Calculated properties

| Compound | Space group | Method | Total magnetic moment per atom [μB per atom] |
|---|---|---|---|
| BaLaMn2S5 | P4/mmm | PBEsol | 0.94 |